Calculations on Pd migration by the interstitial mechanism in Ni3Si (Pm-3m) with DFT-r2SCAN (remark: not checked against measurements) yield a migration barrier in all three dimensions of 1.47 eV and a highest saddle-point energy along the Pd diffusion path relative to bulk Pd of 5.41 eV.
Calculations on CHNCH_ads on platinum (111) with rev-vdW-DF2 (remark: this method missed its lab check) yield a formation energy referenced to gas-phase CH4, NH3 and H2 of 2.95 eV.
With HISS, we obtain for the Ge_Hf defect in HZO (Pc, monoclinic) (net spin moment: 1 μB for charge -1, 0 μB for charge -2) (remark: one charge is never the lowest (negative U); such barriers missed their lab check, and real ones can be far lower) an E_b,n (classical, CC diagram, q = -1 before capture) of 0.16 eV and a Marcus activation energy for electron capture by the defect in charge state -1 of 0.12 eV.
Calculations on the Fe_Y defect in Y3Al5O12 garnet with r2SCAN with HSE06 band edges (remark: less sure for a partly filled d or f shell; the host's gap may be too narrow; this method missed its lab check) yield a (+1/0) thermodynamic transition level above the valence band edge of 0.96 eV, a (+1/0) thermodynamic transition level below the conduction band edge of 5.29 eV, a (0/-1) thermodynamic transition level above the valence band edge of 3.45 eV and a (0/-1) thermodynamic transition level below the conduction band edge of 2.80 eV.